Computed values

Compound, Space group, Theory, MLIP-relaxed volume (no DFT relaxation) [Å³/atom], "MLIP formation energy (MLIP-relaxed structure, no DFT relaxation) [eV atom⁻¹]", "ML-potential decomposition energy (negative if stable, structure relaxed by the potential and not by DFT) [meV atom⁻¹]"
Ho4OsAg3, Im-3m, "a learned potential, on a structure that the potential relaxed and DFT didn't", 21.65, -0.223, 50